DFT results

scheelite-type YAsO4 was studied in r²SCAN, under hydrostatic pressure, where its bulk modulus from hydrostatic compression equals 158 GPa.
Hf4N3 (No. 166) (spin-orbit: if heavy) was studied in the Boltzmann equation for a metal (on r²SCAN's electron-phonon coupling, with PBEsol's spin-orbit correction), where its r2SCAN electron-phonon resistivity at room temperature, SOC-corrected where applicable equals 35.96 μΩ cm, its smallest principal value of the phonon-limited resistivity tensor at room temperature equals 28.18 μΩ cm, its electrical resistivity anisotropy ratio (max/min) equals 1.48, its electronic mean free path ℓ at room temperature from r²SCAN, with any spin–orbit coupling correction included equals 4.6 nm, its Drude relaxation time at room temperature (r2SCAN, with any spin-orbit correction) equals 7.8 fs and its line resistivity at 8 nm linewidth and 300 K (square cross-section, r2SCAN with any spin-orbit coupling correction) equals 44.5 μΩ cm.
Ba8Ca3Nb5O24 (No. 139) was studied in DFT-r2SCAN, where its mean atomic volume equals 14.9 Å^3/atom.
CaTaN2 (No. 166) (wavelength: 633, thickness: 10) was studied in DFT-PBEsol, where its redness (a*) equals 0.00, its CIELAB b* equals -2, its C* equals 2, its α_sol (flat surface) equals 50 %, its T_vis (daylight, 10 nm thick film) equals 53 % and its spectral bandwidth of optical hyperbolicity equals 0.41 eV.